{"compound": "WSi2 (C11b), (114)[1-10] symmetric tilt GB, Cl on Si site", "system": "one solute per 0.82 nm² of boundary area", "method": "r²SCAN", "remark": "not checked against measurements", "ΔE_seg for the lowest-energy segregation site, bulk WSi2 substitutional reference (negative = attractive) [eV]": -2.09}